Simulation summary

1. CuLi5O4, (100) slab, ca. 10 Å thick, in the ordered crystal's own setting, outermost Li sites occupied by Na: DFT-HSE06 EA 0.75 eV
2. HgCa2Br6 [C2/m, #12], freestanding sheet, 1-layer slab: r2SCAN+D3(BJ)-ATM EA 4.67 eV